First-principles data

Calculations on the initial uptake of tetrakis(dimethylamido)hafnium after the inhibitor (dimethylamino)trimethylsilane (100 Pa; a full layer wherever it stays) on clean Mo(110) vs. amorphous HfO2 with 6.7 OH/nm² (precursor pressure at the surface 10 Pa) with transition-state theory on optB88-vdW//r²SCAN+rVV10 (no better than guessing on published processes) (remark: r2SCAN+rVV10 missed its lab check on sticking probabilities; first steps on ideal surfaces, not a film's selectivity; one patch of a glass that a learned potential made; the limits are for a further step that takes 1 s or no time; this approach missed its lab check on selectivity; uptake on HfO2 is rough; uptake on Mo(110) may be too high) yield a log10 uptake-rate ratio, Mo(110) over HfO2, at 150 °C (lower bound) of -11.8, a log10 uptake-rate ratio, Mo(110) over HfO2, at 250 °C (lower bound) of -9.3, an upper limit of the log10 uptake-rate ratio Mo(110)/HfO2 at 150 °C of 1.1 and an upper limit of the log10 uptake-rate ratio Mo(110)/HfO2 at 250 °C of 0.9.